Calculated properties

Within PBEsol, tin(IV) oxide (C2) (ε_biax = -1% in the (001) plane) is found to have a strain-induced change in total energy of 0.660 meV/atom and an average in-plane stress (tensile positive) of -0.271 GPa.